Calculated properties

We ran PBEsol on rescaled r2SCAN geometries on a substrate-free layer, 1.07 nm thick, parallel to the (100) plane of copper (Fm-3m) (6 atomic layers thick, top surface covered by an ordered chlorine overlayer at 7.8 atoms nm⁻²) (remark: not checked against measurements) and found that its energy of adsorption per chlorine atom from 1/2 Cl<sub>2</sub>, negative when bound, neglecting zero-point vibrations is -2.08 eV.